ωB97M-V/SMD//B3LYP-D4 run on the aqueous cleavage of the Si-N bond of SiF3-N(SiH3)2 (a cluster model of silicon nitride) by OH⁻, 6 further explicit waters, etchant at 1 mol/L, associative path (remark: this method missed its lab check; no saddle was found, so a constrained structure stands in for it) finished: electronic energy of the first saddle point (Si–O bond making with 2 H transfers) relative to the separated-reactant asymptote = -14.6 kJ mol⁻¹
ωB97M-V/SMD//B3LYP-D4 run on wet-etch step in which aqueous F⁻ together with NH4⁺ breaks the Si-Ge bond of SiH(GeH3)(OH)-GeH3 (cluster model for SiGe), associative route in 1 M pre-associated etchant with 3 extra explicit solvent waters (remark: this method missed its lab check; no saddle was found, so a constrained structure stands in for it) finished: electronic energy of the Si–F bond-forming first transition state with respect to the separated reactants = -31.8 kJ mol⁻¹
ωB97M-V/SMD//B3LYP-D4 run on the aqueous cleavage of the B-O bond of BF2-OSi(OH)3 (a cluster model of borosilicate glass) by HF with HCl, 3 further explicit waters, etchant at 1 mol/L, its parts already together, associative path (remark: this method missed its lab check; no saddle was found, so a constrained structure stands in for it) finished: electronic energy of TS1 (B–F bond formation and H transfer) relative to the separated reactants = -52.3 kJ mol⁻¹, electronic energy of the boron–oxygen bond cleavage transition state (TS3) referenced to the infinitely separated reactants = -33.1 kJ mol⁻¹
ωB97M-V/SMD//B3LYP-D4 run on the aqueous oxidation of the Ga-P bond of Ga(OH)2(H2O)-PH2 (a cluster model of GaP) by Cl2, 3 further explicit waters, etchant at 1 mol/L, multistep oxidation (remark: this method missed its lab check; no saddle was found, so a constrained structure stands in for it; includes the metal's uptake of water; the metal may hold too few waters) finished: electronic energy of the first transition state relative to the separated reactants (P-Cl forms and Cl-Cl breaks) = -62.0 kJ/mol
ωB97M-V/SMD//B3LYP-D4 run on silicon–silicon bond cleavage of SiF3–SiH2CH3 by OH⁻ in water, modelling carbon-doped silicon, associative attack at 1 molar etchant, with 3 more water molecules included explicitly (remark: this method missed its lab check) finished: electronic energy of the first saddle point (Si–O bond making with 2 H transfers) relative to the separated-reactant asymptote = -18.7 kJ mol⁻¹, E_el(INT1, adduct) − E_el(separated reactants) = -139.4 kJ mol⁻¹, TS2 electronic energy referenced to the free reactants (Si-Si bond-breaking step) = -30.8 kJ mol⁻¹, electronic energy change from the isolated reactants to the second intermediate (bond cleaved, center bearing a new group) = -42.4 kJ mol⁻¹, relative electronic energy of TS3 (transfer of 2 H, separated reactants = 0) = -31.2 kJ mol⁻¹, electronic energy ΔE of the product complex referenced to the free reactants = -254.2 kJ mol⁻¹
ωB97M-V/SMD//B3LYP-D4 run on wet-etch step in which aqueous F⁻ breaks the Si-O bond of the SiO2 cluster model SiF3-OSiH3, 1 extra explicit H2O, etchant concentration 1 mol/L, stepwise via adduct (remark: this method missed its lab check; no saddle was found, so a constrained structure stands in for it; with so few waters the separated reactants lie too high, so the etchant seems too reactive) finished: electronic energy of TS1 (Si–O bond formation and H transfer) relative to the separated reactants = -16.1 kJ mol⁻¹